Computed values

Task: estimate the hybrid DFT (HSE06) result for CaNb2Ir2 (I4/mmm, no. 139) (remark: without LO-TO splitting).
Answer: highest-frequency Γ mode without LO–TO splitting 259 cm^-1